Computed values

| crystal | case | functional | remark | result |
|---|---|---|---|---|
| amorphous InGaZnO4 of low density (5.53 g/cm³) | O atom (bonded to 1 In and 3 Zn at 1.90 to 2.20 Å), defect-free, quenched sample 5 | DFT-r2SCAN | such values missed their lab check; a learned potential made the glass | ¹⁷O QCC (C_Q) 2.77 MHz; electric field gradient asymmetry parameter 0.53 |
| a-InGaO (In:Ga = 1:5) | O atom (bonded to 3 Ga at 1.83 to 2.14 Å), defect-free quenched configuration #2 | LAK on r2SCAN geometries | such values missed their lab check; a learned potential made the glass | ¹⁷O QCC (C_Q) 4.55 MHz |
| amorphous indium gallium zinc oxide with an atomic ratio of In:Ga:Zn = 5:1:6 | O atom (bonded to 3 In and 1 Zn; 3.40 Å from the defect) at interstitial H (charge -1; as a hydroxyl; nearest metals Zn at 2.4 Å, Zn at 2.5 Å, Zn at 2.5 Å, Ga at 2.7 Å and In at 2.8 Å) | DFT-r2SCAN | such values missed their lab check; a learned potential made the glass; it may ionize in a larger cell; metals trap two of the electrons, and in HSE06 such forms are almost never as stable as charge +1; includes a lasting rearrangement of the glass | ¹⁷O QCC (C_Q) 2.82 MHz; electric field gradient asymmetry parameter 0.48 |
| amorphous indium gallium zinc oxide with an atomic ratio of In:Ga:Zn = 1:3:2 | O atom (bonded to 1 In and 2 Ga; 3.94 Å from the defect) at interstitial H (charge -1; as a hydroxyl; nearest metals Ga at 2.4 Å, Ga at 2.4 Å, In at 2.6 Å, In at 2.6 Å and Ga at 3.0 Å) | HSE06 on r2SCAN geometries | such values missed their lab check; a learned potential made the glass; it may ionize in a larger cell; metals trap two of the electrons, and in HSE06 such forms are almost never as stable as charge +1 | ¹⁷O QCC (C_Q) 6.00 MHz |
| amorphous In-Ga-Zn oxide (In:Ga:Zn = 2:1:1) | O atom (bonded to 2 Ga and 1 Zn at 1.84 to 2.01 Å), defect-free, quenched sample 6 | HSE06 on r2SCAN geometries | such values missed their lab check; a learned potential made the glass | ¹⁷O QCC (C_Q) 4.82 MHz |
| amorphous Ga-Zn oxide (Ga:Zn = 1:5) | O atom (bonded to 1 Ga and 3 Zn at 1.88 to 2.02 Å), defect-free, quenched sample 1 | DFT-r2SCAN | such values missed their lab check; a learned potential made the glass | ¹⁷O QCC (C_Q) 2.95 MHz; electric field gradient asymmetry parameter 0.04 |
| amorphous indium gallium zinc oxide with an atomic ratio of In:Ga:Zn = 1:1:2 | O atom (bonded to 1 In, 1 Ga and 1 Zn at 1.83 to 2.07 Å), defect-free quenched configuration #5 | HSE06 on r2SCAN geometries | such values missed their lab check; a learned potential made the glass | ¹⁷O QCC (C_Q) 5.95 MHz |
| amorphous indium gallium zinc oxide with an atomic ratio of In:Ga:Zn = 5:1:3 | O atom (bonded to 3 In at 2.05 to 2.11 Å), defect-free quenched configuration #4 | HSE06 on r2SCAN geometries | such values missed their lab check; a learned potential made the glass | ¹⁷O QCC (C_Q) 6.26 MHz |
| amorphous In-Ga oxide (In:Ga = 2:1) | O atom (bonded to 2 In and 2 Ga at 1.90 to 2.33 Å), defect-free, quenched sample 2 | r2SCAN with semicore states | such values missed their lab check; a learned potential made the glass | ¹⁷O QCC (C_Q) 2.26 MHz |
| amorphous indium gallium zinc oxide with an atomic ratio of In:Ga:Zn = 3:1:2 | O atom (bonded to 2 In, 1 Ga and 1 Zn; 3.20 Å from the defect) at an O vacancy holding two H (charge 0; as two H on metals; the missing O was bonded to 4 In; nearest metals In at 1.9 Å, In at 2.2 Å, In at 2.4 Å, In at 2.4 Å and Ga at 3.4 Å) | LAK on r2SCAN geometries | such values missed their lab check; a learned potential made the glass | ¹⁷O QCC (C_Q) -2.69 MHz |
| a-InZnO (In:Zn = 5:1) | O atom (bonded to 4 In at 2.17 to 2.28 Å), defect-free quenched configuration #1 | HSE06 on r2SCAN geometries | such values missed their lab check; a learned potential made the glass | ¹⁷O QCC (C_Q) 3.13 MHz |
| amorphous In-Ga-Zn oxide (In:Ga:Zn = 3:2:1) | O atom (neighbours Ga at 1.82 Å (which has 4 O), Zn at 2.05 Å (4 O), Zn at 2.12 Å (5 O), In at 2.18 Å (5 O); 2.57 Å from the defect) at an O vacancy (charge 0; the missing O was bonded to 2 In and 1 Ga; nearest metals In at 1.7 Å, In at 1.8 Å, Ga at 2.4 Å, In at 3.0 Å and Ga at 3.4 Å) | LAK on r2SCAN geometries | such values missed their lab check; a learned potential made the glass; the sign means little, as η is near 1 | ¹⁷O QCC (C_Q) -2.34 MHz; electric field gradient asymmetry parameter 0.92 |
| a-InGaO (In:Ga = 3:1) | O atom (bonded to 4 In; 2.82 Å from the defect) at interstitial H (charge +1; as a hydroxyl; nearest metals In at 2.5 Å, In at 2.7 Å, In at 2.7 Å, In at 2.9 Å and In at 3.0 Å) | LAK on r2SCAN geometries | such values missed their lab check; a learned potential made the glass; includes a lasting rearrangement of the glass | ¹⁷O QCC (C_Q) 2.15 MHz |
| amorphous indium gallium zinc oxide with an atomic ratio of In:Ga:Zn = 10:1:1 | O atom (bonded to 4 In; 2.95 Å from the defect) at an O vacancy holding one H (charge +1; as H on metal; the missing O was bonded to 2 In, 1 Ga and 1 Zn; nearest metals In at 2.1 Å, Zn at 2.2 Å, In at 2.2 Å, Ga at 2.4 Å and In at 3.6 Å) | HSE06 on r2SCAN geometries | such values missed their lab check; a learned potential made the glass | ¹⁷O QCC (C_Q) 1.99 MHz |
| a-InZnO (In:Zn = 1:3) | O atom (bonded to 1 In and 3 Zn; 3.24 Å from the defect) at interstitial H (charge +1; as a hydroxyl; nearest metals Zn at 2.4 Å, Zn at 2.5 Å, Zn at 2.5 Å, Zn at 2.5 Å and In at 2.6 Å) | DFT-r2SCAN | such values missed their lab check; a learned potential made the glass | ¹⁷O QCC (C_Q) -3.10 MHz; electric field gradient asymmetry parameter 0.81 |
| amorphous indium gallium zinc oxide with an atomic ratio of In:Ga:Zn = 1:2:1 | O atom (bonded to 2 In and 1 Ga; 3.17 Å from the defect) at interstitial H (charge -1; as a hydroxyl; nearest metals Ga at 2.4 Å, In at 2.5 Å, Ga at 3.0 Å, In at 3.3 Å and Ga at 3.3 Å) | LAK on r2SCAN geometries | such values missed their lab check; a learned potential made the glass; metals trap two of the electrons, and in HSE06 such forms are almost never as stable as charge +1; includes a lasting rearrangement of the glass | ¹⁷O QCC (C_Q) 4.63 MHz |
| amorphous In-Ga-Zn oxide (In:Ga:Zn = 1:3:6) | O atom (bonded to 1 Ga and 3 Zn; 3.04 Å from the defect) at an O vacancy holding one H (charge +1; as H on metal; the missing O was bonded to 2 Ga and 2 Zn; nearest metals Ga at 1.9 Å, Zn at 2.1 Å, Zn at 2.5 Å, Ga at 3.0 Å and Zn at 3.1 Å) | HSE06 on r2SCAN geometries | such values missed their lab check; a learned potential made the glass | ¹⁷O QCC (C_Q) -3.10 MHz |
| amorphous indium gallium zinc oxide with an atomic ratio of In:Ga:Zn = 1:1:4 | O atom (bonded to 1 In, 1 Ga and 1 Zn; 2.87 Å from the defect) at interstitial H (charge -1; as a hydroxyl; nearest metals Zn at 2.2 Å, Zn at 2.3 Å, In at 2.5 Å, Zn at 2.7 Å and Zn at 2.9 Å) | HSE06 on r2SCAN geometries | such values missed their lab check; a learned potential made the glass; metals trap two of the electrons, and in HSE06 such forms are almost never as stable as charge +1; includes a lasting rearrangement of the glass | ¹⁷O QCC (C_Q) 4.94 MHz |
| a-InGaO (In:Ga = 1:1) | O atom (bonded to 1 In and 2 Ga; 3.96 Å from the defect) at an O vacancy holding one H (charge -1; as H on metal; the missing O was bonded to 4 In; nearest metals In at 2.1 Å, In at 2.3 Å, In at 2.3 Å, In at 2.6 Å and Ga at 3.1 Å) | LAK on r2SCAN geometries | such values missed their lab check; a learned potential made the glass; it may ionize in a larger cell; metals trap two of the electrons, and in HSE06 such forms are almost never as stable as charge +1 | ¹⁷O QCC (C_Q) 5.70 MHz |
| amorphous indium gallium zinc oxide with an atomic ratio of In:Ga:Zn = 2:2:1 | O atom (bonded to 2 In and 1 Ga at 1.84 to 2.26 Å), defect-free quenched configuration #3 | r2SCAN with semicore states | such values missed their lab check; a learned potential made the glass | ¹⁷O QCC (C_Q) 4.62 MHz |
| a-InZnO (In:Zn = 2:1) | O atom (bonded to 3 In at 2.14 to 2.18 Å), defect-free quenched configuration #2 | r2SCAN with semicore states | such values missed their lab check; a learned potential made the glass | ¹⁷O QCC (C_Q) 3.15 MHz |
| Ga2O3 with an amorphous structure | O atom (bonded to 3 Ga; 3.41 Å from the defect) at an O vacancy holding two H (charge 0; as two H on metals; the missing O was bonded to 3 Ga; nearest metals Ga at 1.6 Å, Ga at 1.8 Å, Ga at 2.7 Å, Ga at 2.8 Å and Ga at 3.4 Å) | LAK on r2SCAN geometries | such values missed their lab check; a learned potential made the glass | ¹⁷O QCC (C_Q) 4.53 MHz |
| a-InZnO (In:Zn = 1:1) | O atom (bonded to 3 In and 1 Zn; 3.91 Å from the defect) at interstitial H (charge -1; as a hydroxyl; nearest metals In at 2.6 Å, In at 2.7 Å, In at 2.7 Å, Zn at 2.9 Å and Zn at 3.1 Å) | LAK on r2SCAN geometries | such values missed their lab check; a learned potential made the glass; metals trap two of the electrons, and in HSE06 such forms are almost never as stable as charge +1; includes a lasting rearrangement of the glass | ¹⁷O QCC (C_Q) -1.52 MHz |
| amorphous indium gallium zinc oxide with an atomic ratio of In:Ga:Zn = 4:1:1 | O atom (bonded to 3 In and 1 Ga; 3.75 Å from the defect) at an O vacancy holding one H (charge +1; as H on metal; the missing O was bonded to 3 In and 1 Zn; nearest metals In at 2.0 Å, In at 2.2 Å, Zn at 2.3 Å, In at 2.4 Å and Zn at 3.2 Å) | HSE06 on r2SCAN geometries | such values missed their lab check; a learned potential made the glass | ¹⁷O QCC (C_Q) 2.31 MHz |